Within r²SCAN, Zr incorporated on the Ge sublattice (Zr(Ge)) in zinc-blende Ge0.5Si0.5 is found to have a r_min(Zr–Si), charge state q = 0 of 2.52 Å and a Zr off-site displacement, q = 0 of 0.97 Å.